DFT results

formula & system & functional & remark & CQ(⁴⁷Ti) [MHz] \\
\hline
rutile titanium(IV) oxide & substitutional silver impurity at the titanium site (AgTi), charge -2, spin 1/2, about C2h symmetry, nucleus: Ti with 6 O at 1.87 to 2.05 Å, 3.49 Å from the atom with the most spin, mean of 2 alike & PBEsol on HSE06 geometries & not checked against measurements & -13.2 \\